cubic C (Fd-3m), substitutional Ag atom (AgC), neutral, 3 unpaired electrons
functional: PBEsol (partly with r2SCAN force constants) + T-matrix
remark: not checked against measurements; leaves out scattering by the defect's spin or reorientation; from a small supercell, whose images affect the defect strongly
phonon-scattering resonance frequency f_res: 5.3 THz

3C-SiC (F-43m), C-site Cd (CdC), charge +4
functional: r2SCAN + T-matrix
remark: not checked against measurements; the defect's scattering is probably a little low; a weak resonance can come from the cell's size
phonon-scattering resonance frequency f_res: 1.7 THz

zinc-blende GaAs, Ga-site Pt (PtGa), charge -1
functional: r2SCAN + T-matrix
remark: not checked against measurements; the defect's scattering is probably a little low; a weak resonance can come from the cell's size; rough, as its electronic state depends on the k-points; sensitive to a small gap between the defect's levels
phonon-scattering resonance frequency f_res: 1.3 THz

diamond cubic Si (Fd-3m), interstitial As, charge +1
functional: HSE06 (partly with r2SCAN force constants) + T-matrix
remark: not checked against measurements; from a small supercell, whose images affect the defect strongly
phonon-scattering resonance frequency f_res: 2.3 THz

wurtzite AlN (P63mc), interstitial B, charge +3
functional: PBEsol (partly with r2SCAN force constants) + T-matrix
remark: not checked against measurements; the defect's scattering is probably a little low; a weak resonance can come from the cell's size; from a small supercell, whose images affect the defect strongly
phonon-scattering resonance frequency f_res: 4.8 THz

c-BN, B-site C (CB), charge -1, C relaxed off the site
functional: PBEsol (partly with r2SCAN force constants) + T-matrix
remark: not checked against measurements; the defect's scattering is probably a little low; a weak resonance can come from the cell's size
phonon-scattering resonance frequency f_res: 9.3 THz

zinc-blende InAs (F-43m), Mg on In's site, charge -1
functional: PBEsol (partly with r2SCAN force constants) + T-matrix
remark: not checked against measurements; the defect's scattering is probably a little low; a weak resonance can come from the cell's size; the change in the bonds probably reaches beyond the atoms calculated; the host's gap nearly or wholly closes in this functional
phonon-scattering resonance frequency f_res: 2.2 THz

corundum (Al2O3), Al-site Sb (SbAl), charge +2
functional: PBEsol (partly with r2SCAN force constants) + T-matrix
remark: not checked against measurements; the defect's scattering is probably a little low; a weak resonance can come from the cell's size
phonon-scattering resonance frequency f_res: 4.7 THz